Ba8Sb3AsI4 [R-3m], 121Sb Mössbauer spectrum by r²SCAN+rVV10 → isomer shift against InSb (Sb) 1.17 mm/s, quadrupole coupling (Sb) -2.07 mm/s, field gradient Vzz (Sb) 4.72 ×10²¹ V/m², field gradient's asymmetry (Sb) 0.34
C24H38Si2 [P-1] by r²SCAN+rVV10 → volume 8.3 Å³ per atom